DFT results

When cubic K4HF3 (Pm-3m) is calculated with PET-MAD-S 1.6 (machine-learned potential), the lowest optical phonon at the zone centre (negative if imaginary) is 95.01 cm⁻¹.